- ordered Hg0.2Zn0.8S0.6Se0.4 (space group Imm2), (100) facet, 7.9 Å film: HSE06 VBM depth below vacuum 6.31 eV